SrPd₂As₂ (I4/mmm, #139), wavelength: 633, thickness: 10 / PBEsol, for the best-conducting or the mean polarisation / energy of the lowest plasmon for the best-conducting or the mean polarisation: 3.31 eV